First-principles data

amorphous SiO2 surface with 1.4 free OH/nm², etch step (*O)SiF3 + HCl(g) → *OH + SiClF3(g) (HCl breaking the last Si-O back bond; once the site has reacted with 2 HF), Si site, reactant r(Si-F) = 1.56, 1.57, 1.58 Å and r(Si-O) = 1.59 Å, rupture of the 1.59 Å bond, A_cell = 1.45 nm² by r2SCAN+rVV10 (remark: one patch of a glass that a learned potential made; one site of one small amorphous model; the surface is metastable, as it has a lower form; charges from the smooth valence density) -> q_Bader(reacting O) at the TS -1.55 e, q_Bader(reacting Si) at the TS 3.25 e, q_Bader(reacting Cl) at the TS -0.68 e, q_Bader(reacting H) at the TS 0.64 e